## ordered W₀.₅Mo₀.₅N in P3m1, No. 156, +3.6% uniaxial strain along [11-20], other dimensions held
PBEsol results
mean distance to the nearest neighbour: 2.155 Å
shortest distance from W to its first shell of neighbours: 2.127 Å
longest distance from W to its first shell of neighbours: 2.262 Å

## manganese hafnium silicide MnHfSi in P6₃/mmc, No. 194, on the lattice of BeHfSi
PBEsol results
mean distance to the nearest neighbour: 2.339 Å
mean distance from the Mn site to its 3 nearest neighbours: 2.127 Å

## MgHg₂SeTe₂ in P3m1, No. 156, on the lattice of MgCd2SeTe2
PBE results
mean distance to the nearest neighbour: 2.732 Å
mean distance from the Hg site to its 4 nearest neighbours: 2.811 Å

## strontium zinc silicide SrZnSi₃ in I4mm, No. 107, on the lattice of SrAuSi3
PBE results
mean distance to the nearest neighbour: 2.680 Å
mean distance from the Zn site to its 5 nearest neighbours: 2.561 Å

## Sr2Pd2In in C2/c, +4.5% biaxial strain in the (100) plane, other dimensions held
r2SCAN results
mean distance to the nearest neighbour: 2.995 Å
shortest distance from In to its first shell of neighbours: 2.822 Å
longest distance from In to its first shell of neighbours: 2.833 Å

## T2-Mo₅B₂Si, +2.4% biaxial strain in the (001) plane, other dimensions held
r2SCAN results
mean distance to the nearest neighbour: 2.343 Å
shortest distance from B to its first shell of neighbours: 2.132 Å
longest distance from B to its first shell of neighbours: 2.448 Å

## magnesium arsenide Mg₃As₂ in Pn3̄m, No. 224, +2.4% biaxial strain in the (001) plane, other dimensions held
r2SCAN results
mean distance to the nearest neighbour: 2.712 Å
shortest distance from As to its first shell of neighbours: 2.712 Å
longest distance from As to its first shell of neighbours: 2.712 Å

## tantalum oxide Ta₂O₅ in Pmmn, No. 59, +2% biaxial strain in the (100) plane, other dimensions held
PBE results
mean distance to the nearest neighbour: 1.914 Å
shortest distance from O to its first shell of neighbours: 1.855 Å
longest distance from O to its first shell of neighbours: 2.275 Å

## palladium selenide Pd₄Se in P4̄2₁c, No. 114, on the lattice of Pd4S
r2SCAN results
mean distance to the nearest neighbour: 2.425 Å
mean distance from the Se site to its 8 nearest neighbours: 2.449 Å

## KSnO3 in P4mm, +3.6% shear strain between [100] and [001]
r2SCAN results
mean distance to the nearest neighbour: 2.145 Å
shortest distance from Sn to its first shell of neighbours: 1.944 Å
longest distance from Sn to its first shell of neighbours: 2.029 Å

## SnGeSe2, sheet, +1.2% biaxial strain in its plane
PBE results
mean distance to the nearest neighbour: 2.624 Å
height between the outermost atoms: 2.679 Å
shortest distance from Ge to its first shell of neighbours: 2.544 Å
longest distance from Ge to its first shell of neighbours: 2.695 Å

## chromium iron nickel phosphide CrFeNi₂P₂ in P6̄2m, No. 189, +3% biaxial strain in the (0001) plane, other dimensions held
PBE results
mean distance to the nearest neighbour: 2.312 Å
shortest distance from Cr to its first shell of neighbours: 2.408 Å
longest distance from Cr to its first shell of neighbours: 2.747 Å

## In3GaSe4, sheet, +4.8% uniaxial strain in its plane, at right angles to a shortest lattice vector, other dimensions held
PBE results
mean distance to the nearest neighbour: 2.631 Å
height between the outermost atoms: 5.246 Å
shortest distance from Se to its first shell of neighbours: 2.555 Å
longest distance from Se to its first shell of neighbours: 2.761 Å

## AlVAs₂I₂ in Cm, No. 8, -4.5% uniaxial strain along [010], other dimensions held
PBE+D3(BJ) results
mean distance to the nearest neighbour: 2.560 Å
shortest distance from As to its first shell of neighbours: 2.438 Å
longest distance from As to its first shell of neighbours: 2.579 Å

## ordered Hf₀.₅Ti₁.₅N in Pmn2₁, No. 31, +2.4% biaxial strain in the (001) plane, other dimensions held
r2SCAN results
mean distance to the nearest neighbour: 2.135 Å
shortest distance from Ti to its first shell of neighbours: 2.103 Å
longest distance from Ti to its first shell of neighbours: 2.147 Å

## ordered Hf₀.₇₅Ti₀.₂₅S₂ in P2/m, No. 10, on the lattice of Hf3ZrS8
PBE+D3(BJ) results
mean distance to the nearest neighbour: 2.502 Å
mean distance from the Ti site to its 6 nearest neighbours: 2.460 Å

## SnGe7Si2 in R3m, +2% biaxial strain in the (0001) plane, other dimensions held
PBE results
mean distance to the nearest neighbour: 2.505 Å
shortest distance from Si to its first shell of neighbours: 2.446 Å
longest distance from Si to its first shell of neighbours: 2.645 Å

## WMoS4 in P-6m2, +1.5% biaxial strain in the (0001) plane, other dimensions held
PBE+D3(BJ) results
mean distance to the nearest neighbour: 2.414 Å
shortest distance from S to its first shell of neighbours: 2.411 Å
longest distance from S to its first shell of neighbours: 2.417 Å

## B3 ZnO, +5.4% shear strain between [001] and [110]
PBEsol results
mean distance to the nearest neighbour: 1.970 Å
shortest distance from Zn to its first shell of neighbours: 1.970 Å
longest distance from Zn to its first shell of neighbours: 1.974 Å

## Na3AsS4 in P-43m, on the lattice of Na3TaS4
PBEsol results
mean distance to the nearest neighbour: 2.418 Å
mean distance from the As site to its 4 nearest neighbours: 2.183 Å

## Zr2Al3C4 in P63/mmc, +3% shear strain between [0001] and [11-20]
r2SCAN results
mean distance to the nearest neighbour: 2.099 Å
shortest distance from Al to its first shell of neighbours: 1.932 Å
longest distance from Al to its first shell of neighbours: 2.062 Å

## platinum cadmium tin antimonide Pt₃Cd₃SnSb in Pmm2, No. 25, on the lattice of Pt3Zn3SnSb
PBE results
mean distance to the nearest neighbour: 2.728 Å
mean distance from the Cd site to its 12 nearest neighbours: 2.927 Å

## lead silicide PbSi in I4̄m2, No. 119, on the lattice of PbGa
PBE results
mean distance to the nearest neighbour: 2.985 Å
mean distance from the Si site to its 6 nearest neighbours: 3.068 Å

## BiSb3Te6 in Pm, -3% uniaxial strain along [010], other dimensions held
PBE+D3(BJ) results
mean distance to the nearest neighbour: 3.014 Å
shortest distance from Sb to its first shell of neighbours: 2.974 Å
longest distance from Sb to its first shell of neighbours: 3.193 Å

## hafnium niobium titanium oxide HfNbTi₂O₈ in Cmm2, No. 35, +2% uniaxial strain along [100], other dimensions held
PBEsol results
mean distance to the nearest neighbour: 1.986 Å
shortest distance from O to its first shell of neighbours: 1.943 Å
longest distance from O to its first shell of neighbours: 2.080 Å

## 2H-WSe₂, +3% shear strain between [1-100] and [0001]
PBE+D3(BJ) results
mean distance to the nearest neighbour: 2.534 Å
shortest distance from W to its first shell of neighbours: 2.533 Å
longest distance from W to its first shell of neighbours: 2.538 Å

## CuTe2I in P21/c, +6.75% shear strain between [001] and [010]
r2SCAN+D3(BJ) results
mean distance to the nearest neighbour: 2.555 Å
shortest distance from Cu to its first shell of neighbours: 2.533 Å
longest distance from Cu to its first shell of neighbours: 2.654 Å

## ScBN2 in P-6m2, on the lattice of AlBN2
rev-vdW-DF2 results
mean distance to the nearest neighbour: 1.663 Å
mean distance from the Sc site to its 3 nearest neighbours: 1.663 Å

## In₈WSSe₆ in P3m1, No. 156, +2.25% shear strain between [1-100] and [11-20]
r2SCAN+rVV10 results
mean distance to the nearest neighbour: 2.618 Å
shortest distance from Se to its first shell of neighbours: 2.460 Å
longest distance from Se to its first shell of neighbours: 2.641 Å

## ordered MnSe₀.₇₅Te₀.₂₅ in Pmm2, No. 25, -3.6% uniaxial strain along [100], other dimensions held
PBE results
mean distance to the nearest neighbour: 2.645 Å
shortest distance from Mn to its first shell of neighbours: 2.607 Å
longest distance from Mn to its first shell of neighbours: 3.244 Å

## ZrNBr in Pmmn, No. 59, on the lattice of ZrNI
PBE+D3(BJ) results
mean distance to the nearest neighbour: 2.360 Å
mean distance from the Br site to its 2 nearest neighbours: 2.794 Å

## SnS in P63mc, on the lattice of PbS
rev-vdW-DF2 results
mean distance to the nearest neighbour: 2.764 Å
mean distance from the Sn site to its 6 nearest neighbours: 3.027 Å